According to r2SCAN meta-GGA, an H atom (of a hydroxyl; nearest O at 0.995 and 1.76 Å; its O has Ga at 1.86 Å (which has 4 O), In at 2.19 Å (6 O)) at interstitial H (charge +1; as a hydroxyl; nearest metals Ga at 2.5 Å, In at 2.7 Å, Zn at 2.8 Å, Ga at 3.1 Å and In at 3.1 Å) in In-Ga-Zn oxide (amorphous, 3:2:1 metal atomic ratio) (remark: such values missed their lab check, which had only other elements; a learned potential made the glass; includes a lasting rearrangement of the glass) has a quadrupole coupling C_Q of ²H of 0.209 MHz and a field-gradient asymmetry η of 0.07.